Relaxed structures from a DFT study of interstitial Li at the P core of the Lomer edge dislocation in GaP (F-43m)

They can include metastable forms and reference structures, such as a clean host or a free molecule. Learned potentials proposed many of the starting structures, and made any amorphous part.

The defect in the dipole's cell (Ga280LiP280, charge -2, net moment 1 μB), relaxed in r2SCAN:
561
Lattice="19.1433 -19.3605 -1.9294 19.1434 19.3605 1.9258 0 0 15.4207" pbc="T T T"
Ga 19.194 -17.296 -0.003
P 17.393 -15.857 -0.002
P 21.205 -15.915 -0.002
Ga 19.668 -11.77 -0.002
Ga 23.505 -11.799 -0.002
Ga 15.91 -11.686 -0.001
Ga 12.147 -11.528 -0.001
P 25.496 -10.452 -0.002
P 21.6 -10.387 -0.003
P 10.21 -10.272 -0.001
P 14.077 -10.277 -0.002
P 17.821 -10.348 -0.002
Ga 8.298 -6.427 -0.001
Ga 12.12 -6.427 -0.002
Ga 15.87 -6.322 -0.002
Ga 19.593 -6.226 -0.003
Ga 23.469 -6.193 0.001
Ga 27.438 -6.111 -0.019
Ga 31.275 -6.117 -0.019
P 10.209 -5.171 -0.001
P 6.465 -5.035 -0.001
P 13.953 -5.035 -0.002
P 17.65 -4.848 -0.002
P 21.46 -4.829 0
P 25.363 -4.762 0.014
P 33.349 -4.778 0.013
P 29.354 -4.697 0.032
Ga 8.998 -1.197 -0.002
Ga 11.416 -1.198 -0.001
Ga 5.338 -0.794 0
Ga 15.074 -0.794 -0.003
Ga 1.491 -0.714 0
Ga 18.92 -0.712 -0.004
Ga 22.797 -0.662 0
Ga 35.901 -0.67 0.003
Ga 26.697 -0.571 0.031
Ga 32.009 -0.585 0.038
P 18.832 -18.639 1.926
Ga 17.601 -14.504 1.928
Ga 21.412 -14.549 1.926
P 23.416 -13.199 1.925
P 19.557 -13.136 1.927
P 15.836 -13.01 1.928
Ga 10.21 -8.981 1.926
Ga 14.069 -8.984 1.926
Ga 17.826 -9.007 1.925
Ga 21.61 -8.994 1.924
Ga 25.509 -9.007 1.926
Ga 29.359 -9.02 1.923
P 8.277 -7.718 1.926
P 12.142 -7.718 1.926
P 15.945 -7.638 1.925
P 19.688 -7.599 1.924
P 23.535 -7.611 1.923
P 27.428 -7.553 1.929
Ga 10.207 -3.891 1.926
Ga 6.585 -3.727 1.926
Ga 13.829 -3.727 1.926
Ga 17.438 -3.49 1.925
Ga 21.234 -3.451 1.927
Ga 25.161 -3.334 1.94
Ga 33.534 -3.343 1.931
Li 29.399 -3.11 1.911
P 8.454 -2.437 1.925
P 11.959 -2.437 1.927
P 4.937 -2.132 1.928
P 15.474 -2.131 1.927
P 19.238 -2.06 1.926
P 23.06 -2.022 1.932
P 35.63 -2.033 1.928
P 31.7 -1.889 1.933
Ga 7.869 1.833 1.926
Ga 12.535 1.833 1.925
Ga 3.905 2.016 1.927
Ga 16.495 2.018 1.922
Ga 20.341 2.073 1.915
Ga 34.564 2.128 1.926
Ga 24.061 2.211 1.857
Ga 27.695 2.537 1.94
Ga 30.997 2.537 1.933
P 10.203 2.987 1.926
P 6.003 3.332 1.927
P 14.4 3.332 1.925
P 18.337 3.448 1.923
P 22.109 3.553 1.9
P 32.942 3.748 1.927
P 25.751 3.757 1.92
P 29.346 4.091 1.931
Ga 8.273 7.424 1.925
Ga 12.14 7.42 1.924
Ga 16.06 7.549 1.921
Ga 19.889 7.596 1.921
Ga 23.649 7.679 1.921
Ga 27.414 7.834 1.925
P 10.208 8.883 1.925
P 14.072 8.888 1.918
P 17.959 8.971 1.923
P 21.739 9.015 1.923
P 25.485 9.085 1.924
Ga 23.691 13.039 1.924
Ga 19.97 13.132 1.926
Ga 16.098 13.155 1.93
P 18.101 14.526 1.93
P 21.911 14.512 1.927
P 26.937 -1.798 2.008
Ga 23.469 -6.2 3.849
Ga 31.336 -6.18 3.845
P 25.361 -4.773 3.848
P 29.449 -4.769 3.819
P 33.388 -4.787 3.846
Ga 22.696 -0.657 3.845
Ga 35.926 -0.665 3.847
Ga 32.043 -0.592 3.832
Ga 26.301 -0.389 3.793
P 24.367 0.965 3.824
Ga 21.939 4.882 3.849
Ga 25.652 5.075 3.848
Ga 14.077 10.322 3.841
P 12.171 11.764 3.83
Ga 19.192 -17.298 3.856
P 17.393 -15.856 3.86
P 21.204 -15.916 3.855
Ga 19.668 -11.77 3.855
Ga 23.505 -11.8 3.853
Ga 15.91 -11.685 3.855
Ga 12.147 -11.527 3.854
P 25.497 -10.454 3.852
P 21.6 -10.387 3.853
P 10.209 -10.271 3.854
P 14.077 -10.276 3.854
P 17.821 -10.347 3.854
Ga 8.301 -6.428 3.854
Ga 12.12 -6.428 3.853
Ga 15.868 -6.323 3.853
Ga 19.589 -6.229 3.851
Ga 27.475 -6.118 3.887
P 10.21 -5.171 3.854
P 6.469 -5.035 3.854
P 13.952 -5.036 3.854
P 17.646 -4.848 3.853
P 21.454 -4.831 3.852
Ga 8.995 -1.199 3.854
Ga 11.412 -1.2 3.854
Ga 5.344 -0.793 3.854
Ga 15.055 -0.793 3.853
Ga 1.504 -0.712 3.854
Ga 18.876 -0.708 3.85
P 7.438 0.515 3.854
P 12.965 0.517 3.854
P 3.547 0.669 3.855
P 16.845 0.675 3.852
P 20.677 0.736 3.85
P 34.121 0.816 3.866
P 28.192 1.228 3.86
P 30.477 1.247 3.858
Ga 10.204 4.458 3.854
Ga 6.162 4.719 3.855
Ga 14.247 4.718 3.853
Ga 18.139 4.813 3.852
Ga 33.042 5.068 3.854
Ga 29.351 5.341 3.853
P 8.25 5.975 3.854
P 12.16 5.973 3.854
P 16.138 6.158 3.853
P 19.987 6.237 3.852
P 23.718 6.358 3.851
P 27.417 6.553 3.852
P 31.283 6.552 3.853
Ga 17.959 10.361 3.851
Ga 21.739 10.353 3.851
Ga 25.495 10.377 3.852
P 16.038 11.737 3.85
P 23.619 11.723 3.852
P 19.878 11.759 3.852
Ga 18.319 15.906 3.856
Ga 22.118 15.87 3.854
P 20.313 17.296 3.854
Ga 28.833 -1.708 4.259
Ga 25.084 -3.353 5.741
P 26.731 -1.702 5.694
P 18.817 -18.645 5.784
Ga 21.409 -14.551 5.783
Ga 17.599 -14.505 5.788
P 23.415 -13.2 5.781
P 19.556 -13.136 5.784
P 15.836 -13.009 5.783
Ga 10.21 -8.98 5.781
Ga 14.069 -8.983 5.782
Ga 17.825 -9.007 5.782
Ga 21.607 -8.995 5.78
Ga 25.491 -9.029 5.787
P 8.278 -7.717 5.782
P 12.142 -7.717 5.782
P 15.945 -7.637 5.782
P 19.687 -7.598 5.781
P 23.533 -7.613 5.778
P 27.418 -7.591 5.788
Ga 10.207 -3.892 5.782
Ga 6.588 -3.728 5.782
Ga 13.826 -3.728 5.782
Ga 17.429 -3.491 5.78
Ga 21.209 -3.453 5.775
Ga 29.795 -3.482 5.788
Ga 33.654 -3.405 5.775
P 8.456 -2.437 5.782
P 11.958 -2.437 5.782
P 4.943 -2.131 5.783
P 15.469 -2.13 5.78
P 19.224 -2.058 5.777
P 23.023 -2.018 5.77
P 31.813 -1.963 5.791
P 35.674 -2.032 5.778
Ga 7.869 1.833 5.783
Ga 12.536 1.833 5.783
Ga 3.904 2.015 5.784
Ga 16.496 2.019 5.783
Ga 20.342 2.073 5.786
Ga 34.564 2.13 5.787
Ga 24.077 2.197 5.816
Ga 27.695 2.544 5.761
Ga 30.993 2.542 5.77
P 10.203 2.988 5.783
P 6.002 3.332 5.783
P 14.401 3.333 5.782
P 18.337 3.45 5.783
P 22.119 3.544 5.792
P 32.941 3.749 5.784
P 25.751 3.759 5.779
P 29.346 4.098 5.781
Ga 8.275 7.425 5.783
Ga 12.144 7.421 5.783
Ga 16.059 7.553 5.782
Ga 19.889 7.597 5.782
Ga 23.65 7.679 5.781
Ga 27.414 7.834 5.779
P 10.212 8.883 5.781
P 14.072 8.895 5.78
P 17.96 8.973 5.781
P 21.74 9.015 5.78
P 25.485 9.086 5.78
Ga 23.698 13.037 5.78
Ga 16.123 13.146 5.776
Ga 19.983 13.128 5.78
P 18.121 14.524 5.781
P 21.92 14.511 5.781
Ga 19.184 -17.302 7.713
P 17.381 -15.866 7.713
P 21.197 -15.92 7.709
Ga 19.668 -11.769 7.71
Ga 23.5 -11.806 7.711
Ga 15.909 -11.684 7.71
Ga 12.147 -11.526 7.71
P 25.492 -10.463 7.712
P 21.6 -10.387 7.708
P 10.211 -10.269 7.71
P 14.077 -10.275 7.71
P 17.82 -10.347 7.71
Ga 8.301 -6.427 7.71
Ga 12.121 -6.427 7.71
Ga 15.87 -6.322 7.71
Ga 19.592 -6.228 7.709
Ga 23.463 -6.2 7.701
Ga 31.371 -6.184 7.732
Ga 27.397 -6.13 7.688
P 10.21 -5.171 7.71
P 6.468 -5.035 7.711
P 13.953 -5.035 7.71
P 17.65 -4.848 7.708
P 21.458 -4.828 7.703
P 25.356 -4.753 7.68
P 33.39 -4.794 7.711
Ga 8.997 -1.197 7.71
Ga 11.416 -1.198 7.711
Ga 5.338 -0.794 7.712
Ga 15.072 -0.793 7.71
Ga 1.493 -0.715 7.713
Ga 18.914 -0.711 7.709
Ga 22.784 -0.663 7.706
Ga 35.906 -0.675 7.711
Ga 31.989 -0.604 7.711
Ga 26.658 -0.522 7.696
P 7.436 0.513 7.71
P 12.975 0.514 7.709
P 3.539 0.667 7.712
P 16.868 0.67 7.709
P 20.729 0.724 7.708
P 24.564 0.844 7.724
P 34.088 0.791 7.713
P 30.471 1.243 7.695
P 28.218 1.273 7.699
Ga 10.205 4.456 7.711
Ga 6.16 4.717 7.711
Ga 14.251 4.716 7.711
Ga 18.143 4.812 7.712
Ga 21.94 4.881 7.723
Ga 25.659 5.077 7.708
Ga 33.042 5.071 7.708
Ga 29.35 5.341 7.707
P 8.25 5.972 7.71
P 12.162 5.97 7.71
P 16.142 6.157 7.711
P 19.989 6.238 7.715
P 23.721 6.357 7.709
P 27.42 6.556 7.709
P 31.283 6.553 7.709
Ga 10.223 10.325 7.716
Ga 14.088 10.314 7.72
Ga 17.963 10.36 7.71
Ga 21.741 10.354 7.709
Ga 25.496 10.378 7.708
P 16.042 11.738 7.709
P 23.62 11.724 7.709
P 12.18 11.756 7.72
P 19.88 11.76 7.71
Ga 18.351 15.897 7.707
Ga 22.129 15.869 7.708
P 20.329 17.297 7.709
P 29.425 -4.732 7.758
P 18.801 -18.649 9.639
Ga 21.407 -14.554 9.637
Ga 17.599 -14.505 9.635
P 23.411 -13.205 9.636
P 19.555 -13.137 9.636
P 15.834 -13.011 9.636
Ga 10.211 -8.979 9.638
Ga 14.069 -8.983 9.638
Ga 17.826 -9.006 9.638
Ga 21.608 -8.994 9.635
Ga 25.493 -9.021 9.634
P 8.279 -7.716 9.638
P 12.143 -7.717 9.638
P 15.946 -7.637 9.638
P 19.688 -7.597 9.637
P 23.534 -7.607 9.632
P 27.42 -7.561 9.63
Ga 10.209 -3.89 9.637
Ga 6.58 -3.725 9.638
Ga 13.837 -3.725 9.637
Ga 17.461 -3.488 9.635
Ga 21.282 -3.453 9.632
Ga 25.229 -3.374 9.622
Ga 33.494 -3.394 9.637
Ga 29.374 -3.242 9.626
P 8.454 -2.437 9.638
P 11.963 -2.437 9.638
P 4.927 -2.133 9.638
P 15.49 -2.133 9.636
P 19.274 -2.065 9.634
P 23.134 -2.03 9.629
P 35.574 -2.038 9.637
P 27.138 -1.916 9.599
P 31.575 -1.939 9.642
Ga 7.866 1.831 9.638
Ga 12.545 1.83 9.638
Ga 3.898 2.013 9.64
Ga 16.512 2.014 9.638
Ga 20.368 2.064 9.639
Ga 34.546 2.112 9.643
Ga 27.699 2.548 9.631
Ga 30.998 2.533 9.623
P 10.205 2.984 9.638
P 5.999 3.329 9.638
P 14.412 3.329 9.637
P 18.356 3.442 9.637
P 22.158 3.515 9.643
P 32.94 3.746 9.634
P 25.756 3.757 9.636
P 29.354 4.093 9.633
Ga 8.273 7.417 9.64
Ga 12.146 7.413 9.641
Ga 16.065 7.547 9.642
Ga 19.89 7.599 9.64
Ga 23.653 7.68 9.637
Ga 27.416 7.837 9.636
P 10.212 8.874 9.641
P 14.077 8.884 9.646
P 17.96 8.973 9.64
P 21.742 9.015 9.637
P 25.487 9.088 9.637
Ga 23.696 13.039 9.637
Ga 16.131 13.133 9.644
Ga 19.981 13.129 9.639
P 18.115 14.524 9.637
P 21.917 14.512 9.636
Ga 24.129 2.142 9.653
Ga 19.186 -17.302 11.564
P 17.388 -15.859 11.56
P 21.199 -15.919 11.564
Ga 19.668 -11.769 11.563
Ga 23.5 -11.805 11.56
Ga 15.909 -11.686 11.564
Ga 12.147 -11.529 11.566
P 25.491 -10.461 11.558
P 21.6 -10.385 11.563
P 10.212 -10.27 11.565
P 14.076 -10.277 11.565
P 17.82 -10.348 11.564
Ga 8.299 -6.426 11.565
Ga 12.121 -6.426 11.565
Ga 15.873 -6.32 11.564
Ga 19.596 -6.224 11.564
Ga 23.46 -6.203 11.563
Ga 27.387 -6.129 11.564
Ga 31.323 -6.139 11.569
P 10.21 -5.17 11.565
P 6.464 -5.034 11.565
P 13.955 -5.034 11.565
P 17.654 -4.846 11.563
P 21.467 -4.827 11.563
P 25.357 -4.764 11.562
P 33.353 -4.778 11.572
P 29.354 -4.659 11.553
Ga 8.998 -1.196 11.565
Ga 11.418 -1.198 11.565
Ga 5.331 -0.795 11.566
Ga 15.083 -0.795 11.564
Ga 1.478 -0.718 11.568
Ga 18.938 -0.715 11.563
Ga 22.827 -0.672 11.564
Ga 35.878 -0.678 11.569
Ga 26.783 -0.606 11.569
Ga 31.925 -0.607 11.589
P 7.432 0.511 11.565
P 12.982 0.511 11.564
P 3.53 0.664 11.566
P 16.883 0.665 11.563
P 20.758 0.714 11.562
P 24.641 0.793 11.561
P 34.059 0.783 11.569
P 28.228 1.274 11.565
P 30.472 1.27 11.565
Ga 10.206 4.452 11.565
Ga 6.158 4.714 11.566
Ga 14.255 4.712 11.565
Ga 18.152 4.806 11.565
Ga 21.952 4.87 11.564
Ga 25.663 5.077 11.563
Ga 33.04 5.068 11.562
Ga 29.354 5.338 11.563
P 8.249 5.967 11.566
P 12.164 5.964 11.566
P 16.149 6.149 11.566
P 19.998 6.232 11.564
P 23.724 6.356 11.562
P 27.425 6.555 11.562
P 31.284 6.553 11.562
Ga 10.212 10.325 11.565
Ga 14.088 10.311 11.577
Ga 17.961 10.36 11.568
Ga 21.74 10.355 11.565
Ga 25.496 10.38 11.564
P 16.038 11.736 11.573
P 23.619 11.725 11.564
P 12.169 11.759 11.586
P 19.878 11.761 11.566
Ga 18.284 15.9 11.565
Ga 22.101 15.871 11.564
P 20.287 17.292 11.565
P 18.818 -18.644 13.492
Ga 21.411 -14.55 13.49
Ga 17.6 -14.505 13.49
P 23.415 -13.199 13.491
P 19.557 -13.136 13.49
P 15.837 -13.01 13.492
Ga 10.21 -8.98 13.493
Ga 14.069 -8.983 13.492
Ga 17.826 -9.007 13.491
Ga 21.608 -8.993 13.491
Ga 25.491 -9.025 13.484
Ga 29.351 -9.027 13.486
P 8.277 -7.717 13.492
P 12.142 -7.718 13.492
P 15.946 -7.638 13.491
P 19.688 -7.597 13.49
P 23.534 -7.607 13.492
P 27.407 -7.577 13.485
Ga 10.208 -3.89 13.492
Ga 6.58 -3.724 13.493
Ga 13.837 -3.725 13.492
Ga 17.461 -3.488 13.492
Ga 21.282 -3.452 13.494
Ga 25.228 -3.374 13.506
Ga 33.479 -3.383 13.511
Ga 29.36 -3.321 13.546
P 8.453 -2.437 13.492
P 11.963 -2.437 13.492
P 4.926 -2.134 13.494
P 15.49 -2.133 13.492
P 19.273 -2.065 13.492
P 23.133 -2.03 13.495
P 35.571 -2.037 13.498
P 27.142 -1.931 13.517
P 31.566 -1.937 13.522
Ga 7.867 1.83 13.492
Ga 12.545 1.829 13.491
Ga 3.899 2.012 13.493
Ga 16.514 2.013 13.489
Ga 20.372 2.062 13.487
Ga 24.139 2.134 13.476
Ga 34.558 2.124 13.487
Ga 27.7 2.546 13.503
Ga 30.999 2.542 13.505
P 10.205 2.983 13.492
P 5.999 3.329 13.493
P 14.412 3.327 13.491
P 18.359 3.439 13.489
P 22.164 3.511 13.48
P 25.757 3.757 13.488
P 32.944 3.751 13.49
P 29.352 4.097 13.492
Ga 8.271 7.418 13.491
Ga 12.142 7.414 13.491
Ga 16.064 7.545 13.493
Ga 19.888 7.601 13.486
Ga 23.654 7.681 13.489
Ga 27.418 7.835 13.49
P 10.207 8.877 13.492
P 14.075 8.881 13.497
P 17.958 8.973 13.492
P 21.741 9.015 13.49
P 25.488 9.086 13.49
Ga 23.69 13.041 13.492
Ga 16.107 13.146 13.497
Ga 19.968 13.133 13.493
P 18.096 14.527 13.495
P 21.908 14.513 13.492
P 7.435 0.513 15.42
P 12.976 0.513 15.42
P 3.539 0.667 15.421
P 16.871 0.669 15.418
P 20.736 0.722 15.417
P 24.586 0.832 15.402
P 34.102 0.813 15.409
P 28.224 1.263 15.425
P 30.476 1.255 15.424
Ga 10.204 4.455 15.418
Ga 6.16 4.717 15.419
Ga 14.249 4.714 15.417
Ga 18.145 4.808 15.413
Ga 21.936 4.886 15.393
Ga 25.661 5.077 15.415
Ga 33.044 5.068 15.42
Ga 29.351 5.337 15.423
P 8.249 5.971 15.419
P 12.16 5.968 15.419
P 16.144 6.15 15.417
P 19.986 6.239 15.408
P 23.721 6.356 15.414
P 31.283 6.55 15.42
P 27.423 6.555 15.417
Ga 14.072 10.327 15.414
Ga 17.954 10.364 15.42
Ga 21.736 10.356 15.417
Ga 25.494 10.379 15.418
P 16.029 11.743 15.423
P 23.617 11.724 15.418
P 12.155 11.776 15.417
P 19.873 11.762 15.419
Ga 18.279 15.903 15.425
Ga 22.1 15.871 15.42
P 20.286 17.292 15.421
